Computed values

Within r²SCAN with HSE06 band edges, Ta on Si's site in diamond cubic Si in Fd-3m is found to have a most positive thermodynamically stable charge state of 1 e and a lowest stable charge state of -1 e. Within DD-RSH-CAM, F on the Ge site (F$_{Ge}$) in ordered Ge$_{0.25}$Si$_{0.75}$ in P-4m2 (ordered alloy) (remark: this method missed its lab check) is found to have a most positive thermodynamically stable charge state of 1 e and a lowest stable charge state of -1 e. In on Zn's site in ZnTe in F-43m was studied in DD-RSH-CAM (remark: this method missed its lab check), where its most positive thermodynamically stable charge state equals 1 e and its lowest stable charge state equals -1 e. P on the O site (P$_{O}$) in YAG (YAG) in Ia-3d was studied in r²SCAN with HSE06 band edges (remark: a further charge may be stable; this method missed its lab check), where its most positive thermodynamically stable charge state equals 5 e and its lowest stable charge state equals -1 e. Interstitial Zn in ScAl7N8 in Cm (an ordered alloy) was studied in DD-RSH-CAM (remark: a lower state may be missing; this method missed its lab check), where its most positive thermodynamically stable charge state equals 2 e. Sn on In's site in wurtzite InN in P63mc was studied in r²SCAN with HSE06 band edges (remark: a further charge may be stable; this method missed its lab check), where its most positive thermodynamically stable charge state equals 1 e and its lowest stable charge state equals 0.00 e. Within HSE06 hybrid DFT, Mo on In's site in zinc-blende InSb in F-43m (remark: this method missed its lab check) is found to have a most positive thermodynamically stable charge state of 1 e and a lowest stable charge state of 0.00 e. Within HSE06 hybrid DFT, W on Al's site in AlSb in F-43m is found to have a most positive thermodynamically stable charge state of 1 e and a lowest stable charge state of -1 e.